Computed values

| crystal | space group | system | functional | result |
|---|---|---|---|---|
| Ca2LaCP | P4mm, #99 | - | WC | near-Fermi-level density of states (DOS, window half-width ≈ 0.2 eV) 0.126 states/eV per atom |
| ZrSi (zirconium monosilicide) | Cmmm, #65 | at the lattice parameters of TiSi | DFT-PBE | near-Fermi-level density of states (DOS, window half-width ≈ 0.2 eV) 0.341 states/eV per atom; Hill-averaged shear modulus GH 97.67 GPa; VRH-averaged elastic modulus E 259.3 GPa; Poisson's ratio (Voigt–Reuss–Hill average) 0.328; aggregate compressional wave velocity VP 7.494 km s⁻¹; isotropic aggregate VS 3.795 km s⁻¹ |